Computed values

crystal; symmetry; case; functional; remark; Eb of interstitial Cl to the vacancy (no ZPE, Eb > 0 for attraction) [eV]; trapping energy of interstitial chlorine at the vacancy (positive if trapping is favourable, including r2SCAN zero-point energy) [eV]
TiC; Fm-3m, No. 225; Cl bound to the C vacancy, Cl with 6 Ti and 12 C neighbors; PBEsol on rescaled r2SCAN geometries; "not checked against measurements; the lowest interstitial has a host atom off its site, which may take a high barrier to reach"; 3.66; 3.66
Au; Fm-3m; Cl trapped at a vacancy, Cl next to 12 Au; PBEsol on rescaled r2SCAN geometries; "not checked against measurements; the small cell strains the interstitial, raising its energy"; 2.85; 2.88
Mo2C; Pbcn, No. 60; Cl bound to the Mo vacancy, 3 Mo and 4 C around the Cl atom, C of the host moved out of lattice position; PBEsol on rescaled r2SCAN geometries; "not checked against measurements; the lowest interstitial has a host atom off its site, which may take a high barrier to reach; in the undisturbed crystal it would dissolve less, bind to vacancies more strongly and perhaps move faster"; 4.09; 4.10